Computed values

compound & system & method & remark & result \\
\hline
interstitial H in a-InGaZnO4 at a reduced density of 5.24 g/cm³ & 168-atom model no. 6, EF = E_CBM, chemical potential from ½H2 & HSE06 (relaxed in HSE06) & a learned potential made the glass; not checked against measurements; corrected for the glass's own relaxation & minimum formation energy among the sites for charge +1 -0.82 eV \\
reaction Ru(cod)(CO)* → Ru(cod)* + CO* on Ru(0001) & cod: 1,5-cyclooctadiene & optB88-vdW//rev-vdW-DF2 & this method puts whole depositions too far uphill & reaction energy for separately adsorbed reactants and products 0.15 eV \\
amorphous SiO2 film surface with an areal OH density of 4.1/nm² & reaction [C5H9O2]* + Ru(EtCp)2 → EtCp* + [C5H9O2]Ru(EtCp) (Ru(EtCp)2 = bis(ethylcyclopentadienyl)ruthenium) at a full inhibitor layer of pivalic acid (bound by tBuCOOH + OH* → C5H9O2* + H2O; 2.8 per nm²), less one molecule per cell,, 1.45 nm² slab cell, gas phase at 10 Pa & transition-state theory on optB88-vdW//r2SCAN+rVV10 & not checked against measurements; from a constrained structure, not a true saddle; one patch of a glass that a learned potential made; the slab has a lower form; with estimated vibrations & log10[k(250 °C)/s⁻¹] for the adsorbed precursor state reacting -37.7 \\
pristine p(2×2)-reconstructed Si(100) with buckled dimers & intact adsorbed AlEt3, adsorbed at an areal density of 0.85/nm² & r2SCAN on r2SCAN+rVV10 geometries & at best metastable, as a reacted form is lower & change in vacuum level on adsorption (after minus before) -0.22 eV \\
wurtzite AlN doped with 16.7% Gd on the cation sites & (0001)-oriented film at -3% biaxial strain, single Al40Gd8N48 special quasirandom structure & r2SCAN+rVV10 & not checked against measurements & longitudinal wave velocity along the c axis at constant electric displacement 8.84 km/s \\
amorphous HfO2 film surface with an areal OH density of 6.7/nm² & reaction MoO2Cl2 → MoO2Cl* + Cl* at a full inhibitor layer of butanethiol (bound by BuSH + OH* → C4H9S* + H2O; 3.3 per nm²), less one molecule per cell,, 1.19 nm² of surface per supercell & optB88-vdW//r2SCAN+rVV10 & not checked against measurements; in the adsorbed product the ligand only bridges to the surface; one patch of a glass that a learned potential made & reaction energy before product desorption, relative to the separated reactants -1.23 eV \\
180° domain wall on the (10-10) plane in wurtzite Al0.167Ga0.833N & IDB*-type inversion domain wall (zigzag), one random occupation of a 216-site cell & HSE06 on r2SCAN+rVV10 geometries & not checked against measurements & domain wall formation energy per unit area 315 mJ/m²; mean DW migration barrier, planar wall, per step 560 mJ/m² \\
NHN adsorbed on Mo(321) & - & RPBE//rev-vdW-DF2 & the same calculation in rev-vdW-DF2 missed its lab check & formation energy w.r.t. NH3(g) + H2(g) 0.89 eV \\
polar Pca2₁ phase of Hf0.5Zr0.5O2 with 3.12 cat.% Mg and compensating vacancies on 1.56% of O sites & uniform switching through the tetragonal structure, (111) film, ε_biax = +1%, one quasirandom Zr16Hf15MgO63 cell & r2SCAN & the same calculation in r2SCAN+rVV10 missed its lab check; the tetragonal structure is distorted; real films switch at far lower fields & forward intrinsic coercive field (maximum-slope estimate from the switching path) 11.4 MV/cm; intrinsic coercive field from max. dE/dP along the path, backward switching 9.5 MV/cm \\
perovskite BaTiO3 & (001) film at -2% biaxial strain, space group P4mm, pseudocubic axes a ≤ b, single domain at 0 K and fixed strain & PBEsol & the same calculation in r2SCAN+rVV10 missed its lab check; the cell is polar, so this may be a frozen ferroelectric's response; r2SCAN+rVV10 missed a lab check of how strain shifts anatase's soft mode & out-of-plane polarization change ΔP⊥ under a field of 1 MV/cm applied in the softer sense 2.03 μC cm⁻²; out-of-plane energy storage density at 1 MV/cm (softer polarity) 1.02 J/cm³ \\
clean W(110) surface & reaction [C6H13S]* + Hf(NMe2)4 → NMe2* + [C6H13S]Hf(NMe2)3 (Hf(NMe2)4 = tetrakis(dimethylamido)hafnium) at a full inhibitor layer of hexanethiol (bound by HexSH → C6H13S* + ½ H2; 6.1 per nm²), 1.48 nm² slab cell, gas phase at 10 Pa & transition-state theory on optB88-vdW//r2SCAN+rVV10 & not checked against measurements; from a constrained structure, not a true saddle; with estimated vibrations & log10[k(250 °C)/s⁻¹] for the adsorbed precursor state reacting -104.8 \\
a free-standing (110) film of 3 cation layers cut from rock salt (Fm-3m) AlN & bare & r2SCAN+rVV10 & not checked against measurements & surface stress along the 2.85 Å cell edge (tensile positive) -6.70 N/m; surface stress ⊥ 2.85 Å cell edge (+ tensile, − compressive) 12.39 N/m; abs. shear surface stress (along the 2.85 Å cell axis) 0.05 N/m \\